DFT results

WTi4B2HTe (I4/mcm, #140) was studied in r2SCAN, where its ρ equals 7.72 g/cm^3, its cohesive energy equals 5.53 eV/atom and its electronic DOS g(E_F) equals 0.278 per eV per atom.

Within r2SCAN, PtPdSe2 (P42/m, #84) is found to have a calculated band gap of 0.27 eV.

Al3Pd17Fe10 (C2, #5) was studied in r2SCAN, where its formation energy per atom equals -0.28 eV/atom.

Within r2SCAN, ThP2O7 (P1, #1) is found to have a ρ of 3.91 g/cm^3 and a cohesive energy of 6.23 eV/atom. Measurements on ThP2O7 (α, cubic, Pa-3) find a density of 4.06 g/cm³ (powder).